First-principles data

r2SCAN predicts that TiMoPt2 (space group P4/mmm) has a density of states at the Fermi level with spin-orbit coupling of 0.52 per eV per atom.